DFT results

Fe6Ti4O15 in P-1 by r²SCAN+U shifted to the HSE06 gap -> principal refractive index at 589 nm (30° from a) 2.30, principal refractive index at 589 nm (axis nearly normal to the ab plane) 2.41, n(589 nm) at 53° from the b axis 2.52